| compound | space group | method | remark | result |
|---|---|---|---|---|
| La2MnFeO6 | R-3 | r2SCAN+U | - | formation energy -2.88 eV/atom |
| Rb2NaFeCl6 | Fm-3m | r2SCAN+rVV10 | - | formation energy -1.87 eV/atom |
| PaCI | C2/m | r2SCAN+rVV10 | - | mass density 8.45 g cm⁻³; energy relative to competing phases 56 meV per atom; energy of cohesion 6.22 eV/atom; DOS at EF 0.49 per eV per atom |
| KV(SO4)2 | C2/m | r2SCAN+U | the magnetic order is undecided | net magnetic moment μ 0.00 Bohr magnetons per atom |